{"formula": "B2 NiBe", "case": "without spin polarization", "xc": "r2SCAN", "E_f [eV per atom]": -0.5}